crystal & symmetry & system & theory & result & expt. \\
\hline
NaCl-type SnS & - & - & DFT (LDA) & E$_f$ -0.61 eV per atom & SnS (herzenbergite, Pnma): formation enthalpy = -24 kcal/mol \\
NaRb$_3$H$_4$ & Pmmm, orthorhombic & -1% axial strain in the [010] direction & CHGNet 0.3.0 (machine-learned potential) & volume 23.4 Å³ per atom & - \\